Computed values

[MACE-MPA-0 (machine-learned potential)] MnFePtCo5 in Pmmm: formation energy per atom = -0.04 eV atom⁻¹
[PBE] MnGeO4 in Cmmm (remark: not the ground state): formation energy per atom = -1.63 eV atom⁻¹
[PBEsol] W2C in P-31m: formation energy per atom = -0.07 eV atom⁻¹; vs experiment: W2C (P-3m1): formation enthalpy -26.4 kJ/mol (298 K)
[PBE] Ti3NbC4 in P-43m (remark: doubtful: it includes the strain energy of another functional's geometry): formation energy per atom = -0.20 eV atom⁻¹